DFT results

When Al1 Ga1 Mg1 Te4 (I-4) (partner: Ag(001), face: (2 1 1)) is calculated with r²SCAN+rVV10, the DFT (r2SCAN+rVV10) work of adhesion to the silver (001) surface is 0.93 J/m2 and the wetting ratio Wad/2γ with Ag(001) (r²SCAN+rVV10) is 0.36.